Calculated properties

crystal & space group & theory & result \\
\hline
orthorhombic LiWSbO$_6$ & No. 60 & DFT-r2SCAN & m*$_h$,a 3.5 m₀; hole effective mass along c 8.1 m₀; effective mass of holes in the b direction 17 m₀ \\
Ra2ScO3F & I4mm & DFT-r2SCAN & effective mass of holes in the a–b plane 2.2 m₀; hole effective mass along c 22 m₀ \\
BaLaSb2Se6 & P21/c & r2SCAN+rVV10 & effective mass of holes in a direction inclined at 32° to [10−1] 0.42 m₀; effective mass of holes in a direction inclined at 29° to [101] 1.7 m₀; effective mass of holes in the b direction 4.9 m₀ \\
orthorhombic Rb$_2$Li$_2$ZrTe$_4$ & No. 21 & r2SCAN+rVV10 & effective mass of holes in the b direction 0.54 m₀; hole effective mass along c 0.79 m₀; m*$_h$,a 0.88 m₀ \\
Fr2PbF6 & P-3m1 & DFT-r2SCAN & effective mass of holes in the a–b plane 19 m₀; hole effective mass along c 8.8 m₀ \\
Ca2PtRhO6 & C2/m & DFT-r2SCAN & effective mass of holes in the b direction 1.8 m₀; effective mass of holes at 16° to the bc-plane normal 13 m₀; m$_h$* (16° from c) 22 m₀ \\
monoclinic C$_{13}$H$_9$ClF$_5$N & No. 7 & r2SCAN+rVV10 & hole effective mass along c 21 m₀; effective mass of holes in the b direction 22 m₀ \\
triclinic Hf$_{15}$SiO$_{32}$ & No. 1 & DFT-r2SCAN & effective mass of holes in a direction inclined at 25° to [1−10] 3.4 m₀; effective mass of holes in a direction inclined at 18° to [01−1] 4.5 m₀; effective mass of holes in a direction inclined at 8° to [111] 7.5 m₀ \\
orthorhombic ZnScRhO$_4$ & No. 74 & DFT-r2SCAN & m*$_h$,a 1.6 m₀; hole effective mass along c 1.8 m₀; effective mass of holes in the b direction 3.8 m₀ \\
tetragonal NaClF$_4$ & No. 119 & DFT-r2SCAN & effective mass of holes in the a–b plane 22 m₀; hole effective mass along c 32 m₀ \\
triclinic C$_{14}$H$_{10}$BrMnN$_2$O$_3$S & No. 2 & r2SCAN+rVV10 & effective mass of holes in a direction inclined at 25° to [11−1] 11 m₀; effective mass of holes in a direction inclined at 15° to [101] 30 m₀ \\
orthorhombic NaGe$_3$AsP$_2$ & No. 26 & DFT-r2SCAN & hole effective mass along c 0.51 m₀; effective mass of holes in the b direction 1.2 m₀; m*$_h$,a 1.3 m₀ \\